With DLPNO-CCSD(T)/CBS//B3LYP-D4 plus ωB97M-V/SMD solvation, we obtain for the aqueous-phase H2O2/NH3 oxidation of the Si–Si bond in a SiF3-SiH3 cluster representing silicon (3 further explicit waters, etchant at 1 mol/L, its parts already together, multistep oxidation) (remark: this method missed its lab check; the change with temperature is unreliable; a deeper minimum may come first, from which it would be higher) a log10 of the reaction rate per bond in 1/s from the Eyring equation at 80 °C with the preassociated etchant complex at 1 M of 5.3.
With all-electron r2SCAN ΔSCF on r2SCAN+rVV10 geometries, we obtain for a C atom (bonded to 2 H and C) of gaseous isobutene (isolated molecule) a ΔBE(C 1s) vs. gas-phase CH4 (reference C bonded to 4 H) of -1.09 eV.
Calculations on vanadium interstitial migration in titanium carbosilicide (Ti3SiC2) (P63/mmc) with RPBE on r2SCAN geometries (remark: not checked against measurements) yield a barrier to migration parallel to the (001) plane of 0.88 eV and a transition-state solution energy of V, highest saddle, vs. elemental bulk V of 2.84 eV.
With PBEsol on HSE06 geometries, we obtain for As on Ga's site next to Ga on As's site in zinc-blende GaAs (F-43m) (charge +1, spin 1/2, about Cs symmetry, nucleus: Ga with 1 Ga at 2.39 Å and 3 As at 2.45 to 2.47 Å, 2.39 Å from the atom with the most spin) (remark: probably depends on the cell's size; sensitive to the k-mesh; rough, as it's sensitive to the k-mesh; the isotropic part lacks core polarization) a Fermi contact term for ⁶⁹Ga of -33.0 MHz and a ⁶⁹Ga anisotropic hyperfine parameter b (A∥ = a + 2b) of -0.58 MHz.
Calculations on Ga on Al's site next to a vacancy of Al in α-Al2O3 (R-3c) (charge 0, spin 3/2, about C1 symmetry, nucleus: O with 3 Al at 1.85 to 2.06 Å and 1 Ga at 2.05 Å, 2.34 Å from the atom with the most spin) with r2SCAN on HSE06 geometries (remark: a state with opposed spins is lower; the ground state is unsure; in a test radical the isotropic part was over 25% off the all-electron value) yield a ¹⁷O hyperfine coupling (Axx + Ayy + Azz)/3 of -11.9 MHz and an electron–nuclear dipolar coupling constant T for ¹⁷O (A∥ = A_iso + 2T) of -8.30 MHz.
With optB88-vdW//rev-vdW-DF2, we obtain for N2H4* + F* → NH2NH* + HF* on Mo(321) (10.8 F/nm² precoverage) (1.11 nm² cell) (remark: the same calculation in rev-vdW-DF2 missed its lab check on clean surfaces' barriers; it binds differently on the clean surface) a coverage-induced shift of the transition-state energy from its clean-surface value, both relative to the gas phase of 1.31 eV.
Calculations on a free-standing (001) film of 6 cation layers cut from monoclinic (P21/c) ZrO2 (2×1 cell, bare, doped with 1 Y for Zr and 1 interstitial H per 54 Å² cell, dopants in the outermost cation layer) with r2SCAN+rVV10 (remark: not checked against measurements) yield an incorporation energy of Y from bixbyite Y2O3 and H2O, with monoclinic ZrO2 as by-product of -1.513 eV per Y and a vacuum-level offset of the doped film minus that of the undoped film (dopant-side face relative to the opposite face) of -1.22 eV.
With ωB97X-D3(BJ), we obtain for the vapor-phase protonolysis of Al(CH3CH(CH3)O)(CH3)I with HI, yielding Al(CH3CH(CH3)O)I2 + CH4 an Al-I bond length in the first product (bond formed by the reaction) of 2.43 angstrom, a BO_Mayer(Al–I) of the new bond in product 1 of 1.26, a Hirshfeld charge of Al in the first product of 0.47 e, a H-C distance (new bond, second product) of 1.10 angstrom and a Mayer bond order of the second product's new hydrogen–carbon bond of 1.00.
Calculations on an O atom (bonded to 1 Ga and 3 Zn; 2.71 Å from the defect) at interstitial H (charge -1; as H on metal; nearest metals Zn at 1.7 Å, Zn at 1.8 Å, Zn at 2.9 Å, Zn at 3.0 Å and Ga at 3.1 Å) in Ga-Zn-O in the amorphous phase (Ga:Zn at. ratio 1:5) with DFT (r2SCAN) (remark: such values missed their lab check; a learned potential made the glass; usually not the lowest form at this charge) yield a nuclear quadrupole coupling constant C_Q of ¹⁷O of 3.26 MHz and an asymmetry parameter of the nuclear quadrupole interaction of 0.87.
Calculations on gaseous SiF2ClBr (name: bromochlorodifluorosilane) with binary-encounter-Bethe (BEB) theory on G0W0 levels//ωB97X-D3(BJ) (remark: not checked against measurements) yield a total electron-impact ionization cross section at 12 eV of 0.0135 Å², a total electron-impact ionization cross section at 15 eV of 0.972 Å², a total electron-impact ionization cross section at 20 eV of 3.27 Å², a total electron-impact ionization cross section at 30 eV of 6.99 Å², a total electron-impact ionization cross section at 50 eV of 10.3 Å² and a total electron-impact ionization cross section at 70 eV of 11.1 Å².
Calculations on an In atom (bonded to 2 O of the surface) of the adsorbed product of the step O-H* + InCp → O-In* + CpH on ZnO(0001) (wurtzite, hydroxylated, 5.6 bridging OH/nm²) (coverage 0.92 per nm²) with r2SCAN ΔSCF on r2SCAN+rVV10 geometries (remark: its lab check passed, but had no case like this; the slab has an unscreened polarization field; the slab's own field lowers the top's lines by roughly 0.2 eV against the substrate's; its calibration, in a metal, may not carry over; the product may have lower forms) yield a binding energy Eb of the indium 3d5/2 level with respect to the vacuum level of the surface without adsorbates (calibrated to one measured line) of 447.73 eV.
Calculations on the reaction Ga* + 3 F* + H2(g) → Ga vacancy + GaHF2(g) + HF(g) at a top Ga atom (originally bonded to 5 F) on GaF3(01-12) at its fivefold site (2.01 nm² cell) with HSE06-D3(BJ)//r2SCAN+rVV10 (remark: r2SCAN+rVV10 missed its lab check on which materials etch) yield a ΔE_overall per atom removed of 4.42 eV.
Calculations on the reaction Ru(acac)2(CO)2* → Ru(acac)(CO)2* + acac* on Al-terminated RuAl(100) precovered with 11.2 H per nm² (1.61 nm² cell, acac: acetylacetonate) with harmonic transition-state theory on rev-vdW-DF2 (remark: this method missed its lab check on clean surfaces' barriers; any barrier to entering the layer is left out; the saddle is mainly another motion than the bond's breaking; may be too fast, as any rise to the separated fragments isn't counted) yield a decadic logarithm of the reactive sticking coefficient at 300 °C in the absence of blocking by the layer of 0.0.
Calculations on ZrO2 in the antipolar Pbca structure, dual-substituted on the cation sublattice with 3.12% Ge and 3.12% Sn (stress-free, one quasi-random Zr30GeSnO64 cell) with HSE06 on r2SCAN+rVV10 geometries (remark: not checked against measurements) yield a theoretical bandgap energy (counting any defect levels) of 5.01 eV.
With hybrid DFT (HSE06), we obtain for Ca on Ga's site next to Mn on Ga's site in wurtzite GaN (P63mc) (charge 0, spin 3/2, about Cs symmetry, nucleus: Mn with 4 N at 1.77 to 1.93 Å, part of the defect and with the most spin) (remark: transition-metal guests' couplings missed their lab check; the orbital term is left out, and may be large) a ⁵⁵Mn A-tensor principal component (smallest in magnitude) of -27.9 MHz, an intermediate-magnitude principal value of the ⁵⁵Mn hyperfine tensor of -61.1 MHz, a ⁵⁵Mn principal hyperfine coupling constant (largest in magnitude) of -171 MHz and a core-polarization contribution to the ⁵⁵Mn isotropic hyperfine constant of -247 MHz.
Calculations on the reaction Cu(Me-amd)* → Cu* + Me-amd* on Al-terminated θ-CuAl2(001) precovered with 2.2 Me-amd per nm² (1.83 nm² cell, Me-amd: N,N'-dimethylacetamidinate) with r2SCAN+rVV10//rev-vdW-DF2 (remark: the same calculation in rev-vdW-DF2 missed its lab check on clean surfaces' barriers; the layer has a lower arrangement that the search missed; the saddle has no imaginary mode on a rigid slab; the surface itself rearranges; any barrier to entering the layer is left out) yield a transition-state energy referenced to the vapour-phase reactant of -4.72 eV.